- monoclinic HfO2 in P21/c, Mg on Hf's site next to Sn on Hf's site, charge -1, spin 1/2, about C1 symmetry, nucleus: Hf with 7 O at 2.03 to 2.21 Å, 2.17 Å from the atom with the most spin: r²SCAN on HSE06 geometries (remark: this charge is never the stable one; the isotropic part lacks core polarization) ¹⁷⁷Hf isotropic hyperfine parameter a_iso -19.3 MHz, ¹⁷⁷Hf anisotropic hyperfine parameter b (A∥ = a + 2b) -0.77 MHz
- ZrHfO4 in Pc, No. 7, Al on the Zr site paired with F on the O site (Al_Zr–F_O), polar orthorhombic phase, Hf and Zr in alternate (001) planes, charge -1, spin 1/2, on the O site with 1 Hf and 2 Zr at a mean 2.11 Å, about C1 symmetry, nucleus: Hf with 7 O at 2.05 to 2.25 Å, 3.44 Å from the atom with the most spin: HSE06 (remark: hardly checked against measurements for such a metal; the isotropic part lacks core polarization) ¹⁷⁷Hf isotropic hyperfine parameter a_iso 30.6 MHz, ¹⁷⁷Hf anisotropic hyperfine parameter b (A∥ = a + 2b) -0.75 MHz
- HfSiO4 in I41/amd, Ni on Hf's site, charge -1, spin 3/2, about Cs symmetry, nucleus: Hf with 8 O at 2.10 to 2.29 Å, 3.5 Å from the atom with the most spin, mean of 2 alike: r²SCAN on HSE06 geometries (remark: hardly checked against measurements for such a metal; the isotropic part lacks core polarization) ¹⁷⁷Hf isotropic hyperfine parameter a_iso -2.75 MHz, ¹⁷⁷Hf anisotropic hyperfine parameter b (A∥ = a + 2b) 0.14 MHz
- cubic Y2O3 in Ia-3, Hf on Y's site next to a vacancy of O, charge 0, spin 1/2, on the Y site with 6 O at a mean 2.28 Å, about C1 symmetry, nucleus: Hf with 5 O at 2.06 to 2.23 Å, part of the defect, 4.1 Å from the atom with the most spin: PBEsol on HSE06 geometries (remark: hardly checked against measurements for such a metal; the isotropic part lacks core polarization) ¹⁷⁷Hf isotropic hyperfine parameter a_iso 31.4 MHz, ¹⁷⁷Hf anisotropic hyperfine parameter b (A∥ = a + 2b) 1.54 MHz
- 2H-AlN, Hf on the Al site paired with Zn on the Al site (Hf_Al–Zn_Al), charge -1, spin 1/2, about Cs symmetry, nucleus: Hf with 5 N at 2.04 to 2.90 Å, part of the defect and with the most spin: HSE06 (remark: hardly checked against measurements for such a metal; the orbital term is left out, and may be large; the isotropic part lacks core polarization) ¹⁷⁷Hf isotropic hyperfine parameter a_iso 92.3 MHz, ¹⁷⁷Hf anisotropic hyperfine parameter b (A∥ = a + 2b) 23.7 MHz